DFT results

Q: What does PBEsol give for the (101) surface of CaNi4Sb2 [I4/mcm] (13.5 Å film)?
A: The specific surface energy is 1.3 J/m².

Task: estimate the PET-OMat-S+D3(BJ) (machine-learned potential) result for H4PtSr [Immm, orthorhombic].
Answer: lowest zone-center optical phonon frequency (negative if imaginary) 93.70 cm-1

Task: estimate the r2SCAN result for Au4AgIn [P2/m].
Answer: mean atomic volume 18 Å³/atom

Task: estimate the rVV10 result for a 2D slab of HSe2V [R3m, rhombohedral] (1 layer).
Answer: cleaving energy 0.5 J/m²

Task: estimate the HISS result for the (1 1 0) Al4Ni5Zr surface [P4/mmm, tetragonal] (4.1 Å film).
Answer: work function φ 4.4 eV

Task: estimate the r2SCAN result for the (001) surface of Ba8Ca [I4/mmm] (9.4 Å film).
Answer: work function φ 2.3 eV

Q: What does optPBE-vdW give for MgZrO3 [Pnma] (remark: doubtful: it includes the strain energy of another functional's geometry)?
A: The heat of formation is -3.3 eV/atom.

Q: What does r2SCAN give for Bi2O8RuTi [Amm2, orthorhombic]?
A: The density of states N(E) averaged over approximately EF ± 0.4 eV is 0.369 states/eV per atom.

Q: What does PBEsol give for the (1 1 0) Mg4Pt5Ti surface [P4/mmm, tetragonal] (4.1 Å film)?
A: The density of states N(E) averaged over approximately EF ± 0.2 eV is 0.573 states/eV per atom.

Task: estimate the vdW-DF-cx result for the (0001) surface of Sn2Se3 [R-3c] (13.0 Å film).
Answer: IP 4.8 eV

Q: What does sX-LDA give for a sheet of Hf3Zr2S4Se6 [Cm] (1 layer)?
A: The calculated direct band gap is 1.083 eV.

Task: estimate the rMS-RPBEl result for Ti2NbSi6 [C222].
Answer: density of states N(E) averaged over approximately EF ± 0.4 eV 0.317 states/eV per atom

Q: What does PBEsol give for the (11-20) surface of MgCd3STe3 [R3m] (6.7 Å film)?
A: The IP is 5.5 eV.

Task: estimate the HSE06 result for AsBiK2Mg2 [P4mm, tetragonal].
Answer: bulk modulus K 25 GPa

Task: estimate the PBEsol+DMFT result for MoN2Ta [P2, monoclinic].
Answer: largest local d moment surviving at long times in the paramagnet 0.122 μB, max. instantaneous d moment 1.687 μB and quasi-particle mass in units of the bare band mass 1.092

Task: estimate the r2SCAN result for the (11-20) AgPtRu2 surface [R3m, rhombohedral] (6.8 Å film).
Answer: mean nearest-neighbour distance 2.590 Å, z_max − z_min of the slab's atomic positions 5.778 Å and min. internuclear distance 2.464 Å